r2SCAN+rVV10 run on NpCoCsSe₃ (Cmcm) finished: maximum sphere-projected spin moment = 3.26 μ_B, relative energy of the lowest-lying non-altermagnetic spin structure (lowest altermagnet taken as zero) = -26 meV per magnetic atom
r2SCAN+U run on FeNaP₂O₇-II finished: average Bader charge of Na = 0.91 e, average Bader charge of Fe = 2.08 e, average Bader charge of P = 3.88 e, average Bader charge of O = -1.54 e
r2SCAN run on Al₂LiPN₄ (I-42m) finished: B/G ratio = 1.64, v_l = 10.5 km/s, shear wave velocity = 6.07 km/s, average sound speed v_avg = 6.73 km/s, θ_D = 936 K, minimum lattice thermal conductivity κ_min = 2.7 W/(m·K)
r2SCAN+rVV10 run on La₄SiBiN (Cmcm) finished: magnetization M = 0.18 μB per atom
r2SCAN run on AcNiSi3 (I4mm) finished: mean atomic volume = 18.0 Å^3/atom
r2SCAN+U run on CaFeP2O7 (P-1) finished: stiffness matrix element C45 = 6.3 GPa, stiffness matrix element C46 = 1.6 GPa, stiffness matrix element C56 = 2.9 GPa
r2SCAN run on BaSrY4O8 (Pmc21) finished: average atomic basin volume of barium from Bader analysis = 22.0 Å^3, average atomic basin volume of strontium from Bader analysis = 16.7 Å^3, average atomic basin volume of yttrium from Bader analysis = 12.5 Å^3, average atomic basin volume of oxygen from Bader analysis = 15.4 Å^3
r2SCAN+rVV10 run on La₅Ge₂Bi₂ (Cmce) finished: stiffness matrix element C11 = 112 GPa, stiffness matrix element C12 = 23.8 GPa, stiffness matrix element C13 = 25.5 GPa, stiffness matrix element C22 = 87.1 GPa, stiffness matrix element C23 = 26.7 GPa, stiffness matrix element C33 = 89.1 GPa
r2SCAN run on ZnRh₃ (C2/m) finished: DOS at E_F = 1.01 per eV per atom
r2SCAN run on Co₄EuLiP₄ (P4/mmm) finished: maximum ρλ over the transport axes = 19.9 ×10⁻¹⁶ Ω m², transport spin polarization = -9 %
r2SCAN+rVV10 run on ScCe₂Cs₂S₆ (C2/m) finished: magnetization M = 0.09 μB per atom
r2SCAN run on GaAgMg₄ (C2/m) finished: average Bader charge of Mg = 1.00 e, average Bader charge of Ag = -2.07 e, average Bader charge of Ga = -1.93 e